[PET-OMAD-S+D3(BJ) (machine-learned potential)] InSc3O6 (Pm), at 8 GPa: volume per atom = 11.7 Å3/atom
[PBE] CsCl-type CdSc: electronic DOS in a window of about ±0.2 eV centered on the Fermi energy = 1.050 states/eV per atom, mean Fermi speed = 3.351 10⁵ m/s, GH = 31.62 GPa, E_VRH = 81.98 GPa, stiffness matrix element C11 = 84.05 GPa, stiffness matrix element C12 = 58.57 GPa
[SevenNet-l3i5 (machine-learned potential)] rhombohedral NbTaLi2O6 (R-3, No. 148), biaxially strained by +1.5% in the (0001) plane: energy relative to the unstrained structure = 3.419 meV/atom, average in-plane stress (tensile positive) = 3.254 GPa
[PBE] trigonal Cu2AsCl (P3m1, No. 156): electronic DOS in a window of about ±0.2 eV centered on the Fermi energy = 0.298 states/eV per atom, mean Fermi speed = 5.509 10⁵ m/s